First-principles data

We ran G0W0 with spin-orbit coupling on caesium peroxide [Immm, #71] and found that its calculated bandgap energy is 3.95 eV.

When the (211) surface of chalcopyrite BeSiSb2 [I-42d] is calculated with r2SCAN+rVV10 (remark: may be polar), the surface energy γ is 1.01 J m-2.